{"formula": "TaW₂Si₆", "sg": "C222", "xc": "r²SCAN", "bulk modulus [GPa]": 222}
{"formula": "CoBO₃(011̄2) surface", "sg": "R3̄c", "case": "NM calculation", "xc": "r²SCAN", "surface energy [J/m²]": 1.8}
{"formula": "HfTiN2", "sg": "R-3m", "xc": "the bands' velocities (r²SCAN, with PBEsol's spin-orbit correction)", "plasma energy in r2SCAN, with any correction for spin-orbit coupling [eV]": 7.05}
{"formula": "PdSeS", "sg": "P2₁2₁2₁", "case": "temperature: 900, bands: hse06, carriers: electrons, doping: 19", "xc": "phonons at Γ and the response to a field (r²SCAN+rVV10)", "static permittivity, as AMSET was given it": 14.1, "polar phonon's effective energy [meV]": 15}
{"formula": "V₂MnFe₆Al₃(130) surface", "sg": "Immm", "xc": "r²SCAN", "remark": "may be polar", "surface energy [J/m²]": 2.5}
{"formula": "Mg2TiO3", "sg": "R-3m", "xc": "HSE", "calculated band gap [eV]": 1.1}
{"formula": "SiP₄Se₂", "sg": "P1̄", "xc": "HSE", "calculated least direct gap [eV]": 1.28, "calculated band gap with spin-orbit coupling [eV]": 1.28}
{"formula": "G-La₂Si₂O₇(101) surface", "xc": "r²SCAN", "remark": "perhaps lowered by a distortion", "surface energy [J/m²]": 0.8}
{"formula": "Li₃MgHf₁₂N₁₆", "sg": "Im3̄m", "xc": "r²SCAN", "least plasma energy over polarisations [eV]": 5.49, "ratio of the second-greatest to the greatest of the three principal plasma energies": 1, "share of sunlight that a flat surface absorbs [%]": 39, "transmittance of daylight through a film 10 nm thick [%]": 92, "plasmonic quality −ε1/ε2 at 633 nm": 1.33, "reflectance at 633 nm [%]": 52}
{"formula": "U4WMo", "sg": "P6/mmm", "xc": "DFT-LDA", "density [g/cm³]": 19.58, "energy above competing phases [meV/atom]": 58, "states at Fermi level [per eV per atom]": 1.38}
{"formula": "BaMgPb", "sg": "P4/nmm", "xc": "r²SCAN", "formation energy [eV per atom]": -0.6}
{"formula": "Lu2O3", "sg": "C2/c", "xc": "HSE", "calculated band gap [eV]": 4.7, "experiment": "Lu2O3 (Ia-3): band gap = 5.5 eV"}
{"formula": "CaAlO(BO3)", "sg": "C2/c", "xc": "HSE", "calculated least direct gap [eV]": 6.52}
{"formula": "Nb₂CN(101̄1) surface", "sg": "P6₃/mmc", "xc": "r²SCAN", "surface energy [J/m²]": 2.2}
{"formula": "CrGeO₃", "sg": "P3̄1m", "case": "temperature: 300", "xc": "Boltzmann equation in the hybrid HSE06", "mean width of the phonons, as a share of their frequency, at 300 K by the Boltzmann equation in HSE06 [%]": 0.47, "share of the lattice thermal conductivity that is tunnelling between modes at 300 K by the Boltzmann equation in HSE06 [%]": 0.43}
{"formula": "LiMoO2", "sg": "P-1", "case": "temperature: 900, bands: hse06, carriers: holes, doping: 19", "xc": "r²SCAN's bands fitted to HSE06's (with spin-orbit coupling)", "band gap of the bands used, in HSE06 with spin-orbit coupling [eV]": 1.81}